BV2 (P-3m1, trigonal) by r2SCAN → density of states within about 0.4 eV of the Fermi level 0.675 states/eV per atom
Ta5WTiC7 (R3m, rhombohedral) by HSE06 → density of states within about 0.4 eV of the Fermi level 0.274 states/eV per atom
NaBa2Ta3O9 (P-3m1, trigonal), neutral Ba vacancy, 30 atoms per supercell, pure elements as reference by HSE06 (remark: doubtful: it includes the strain energy of another functional's geometry) → formation energy 2.05 eV
Rb3BAs2 (C2/c), (110) surface, 19.5 Å film by r2SCAN → surface energy 0.23 J/m²
CuPSe (Pnma, orthorhombic), Ni substituting for Cu, 1 in every 8 substituted by r²SCAN-L (remark: doubtful: it includes the strain energy of another functional's geometry) → substitution energy 0.17 eV
AgBi2S3F (P21/m, monoclinic) by r2SCAN → lattice constant a 7.364 Å, lattice constant b 3.958 Å, lattice constant c 10.92 Å, density 6.966 g/cm³, mean distance to the nearest neighbour 2.619 Å, β of the conventional cell 106.1 °
D03 Fe3Si by PBEsol+DMFT → largest lasting moment of a d shell in the paramagnet 2.357 μB, largest instantaneous moment of a d shell 2.618 μB
(110) Po surface (Pm-3m, cubic), 11.7 Å thick film by SOGGA (remark: doubtful: it includes the strain energy of another functional's geometry) → surface energy 0.37 J/m²
Y6ZnSe5 (C2/m), neutral Se vacancy (site 2 of 3), 36-atom cell by r2SCAN → mean outward shift of the defect site's first shell of neighbours -0.039 Å, largest shift of a host atom 0.057 Å
BaPd2Ge (P63/mmc), neutral Ge vacancy, 32-atom cell by r²SCAN+SOC → density of states within about 0.4 eV of the Fermi level 0.529 states/eV per atom
AgGeAsO5 (C2/c, monoclinic) by LDA → calculated widest gap near the Fermi level 0.445 eV, calculated gap between filled and empty levels 0.445 eV
SrIrGaO6 (P312) by SevenNet-0 (machine-learned potential) → shear modulus (Hill average) 27.04 GPa, Young's modulus (Hill average) 73.30 GPa, elastic constant C11 149.8 GPa, elastic constant C12 92.84 GPa, elastic constant C13 62.28 GPa, elastic constant C33 83.83 GPa
(010) HfTiSi surface (Pnma, orthorhombic), 7.3 Å thick film by HSE06 → calculated band gap 0.00 eV
(010) Fe2CoNi3 surface (Cmmm, orthorhombic), 10.4 Å thick film by PBEsol → magnetic moment 1.54 μB per atom
Mo12Co3Ir (Fm-3, cubic) by r2SCAN → density of states within about 0.4 eV of the Fermi level 0.874 states/eV per atom, spin polarisation near the Fermi level -19.92 %, largest spin moment on one atom 1.751 μB, energy of mixing from Mo3Ir and Mo3Co in the Pm-3n structure -6.091 meV/atom
BeCd3O4 (Pmn21) by SCAN0 → calculated widest gap near the Fermi level 2.745 eV, calculated gap between filled and empty levels 2.745 eV
Hf4ZrSSe9 (P3m1, trigonal), neutral Hf vacancy (site 1 of 4), 45 atoms per supercell, pure elements as reference by LDA (remark: doubtful: it includes the strain energy of another functional's geometry) → formation energy 7.39 eV
(010) InAl3As3Sb surface (Cm, monoclinic), 6.3 Å thick film by HISS (remark: doubtful: it includes the strain energy of another functional's geometry) → surface energy 0.78 J/m²
Sc4SbTe3 (Cmmm, orthorhombic), neutral Sc vacancy (next to 1 Sb and 5 Te), periodic cell with 32 atoms by r2SCAN → density of states within about 0.4 eV of the Fermi level 0.599 states/eV per atom
(100) ordered BaSe0.5Te0.5 surface (Pmmn, orthorhombic), 11.9 Å thick film by HSEsol → ionization energy 4.36 eV
BaCaSi (Pnma), (100) surface, 16.9 Å film by r2SCAN → mean distance to the nearest neighbour 3.118 Å, distance between the film's outermost nuclei 15.96 Å, shortest distance between two atoms 2.854 Å
(010) Rb2MgZn2Se4 surface (C2/m, monoclinic), 8.0 Å thick film by HSE06 → calculated smallest direct gap 2.322 eV
(110) Ti4RhAg surface (P4/mmm, tetragonal), 8.5 Å thick film by PBEsol → work function 4.10 eV
Li2O (P42/mnm), (110) surface, 12.1 Å film by HSE06 → calculated smallest direct gap 3.222 eV
Co3Pt2Al, (110)-cut slab, ~8 Å thick ({110} of the parent tetragonal lattice), outermost Al replaced by Cu by PBEsol → calculated band gap 0.00 eV
A15 V3Ge (Pm-3n, cubic), Ca substituting for vanadium, 1 in every 24 substituted by HSE06 → density of states within about 0.4 eV of the Fermi level 0.642 states/eV per atom
TiAgZn6 (P4/mmm, tetragonal), Al substituting for Zn (next to 2 Ag, 2 Ti and 8 Zn), 1 in every 24 substituted by PBEsol → substitution energy 0.00 eV
delafossite CuInO2, Re substituting for In, 1 in every 7 substituted by PBEsol (remark: doubtful: the moment doesn't fit the electron count, so bands are partly filled on this k-mesh) → net spin moment of the cell 2.839 μB, largest spin moment on one atom 1.575 μB
GaAl2As3 (Cmc21, orthorhombic) by PBEsol (remark: without LO-TO splitting) → highest zone-center phonon 355 cm⁻¹
ordered LuSe0.75S0.25 (Pm-3m, cubic) by SOGGA → bulk modulus 100 GPa
BaPd2P4 (I4/mmm, tetragonal) by HSE06 → calculated band gap 0.00 eV
SnTe5 (P2/m, monoclinic) by LDA → density of states within about 0.2 eV of the Fermi level 0.459 states/eV per atom